Calculated properties

Fe2Co (P-3m1, no. 164) by HSE06 -> V/N 12 Å³/atom
Cu2ZnSiS3Se (Ama2) by SevenNet-0 (machine-learned potential) -> V/N 19 Å³/atom
ordered Sc2Te2.25Se0.75 (Pm, no. 6) by GGA-PBEsol -> V/N 24 Å³/atom
Hf3ZrTi2Ag6 (Cmm2) by r²SCAN -> V/N 19 Å³/atom
As2SeSBr2 (Pm, no. 6) by rVV10 -> V/N 27 Å³/atom
La2Fe2SiGe3 (Pm, no. 6) by r²SCAN -> V/N 19 Å³/atom
CoPt2Ni4 (R3m, no. 160) by SevenNet-l3i5 (machine-learned potential) -> V/N 13 Å³/atom
Ag4Al5 (I4/mmm, no. 139) by GGA-PBEsol -> V/N 16 Å³/atom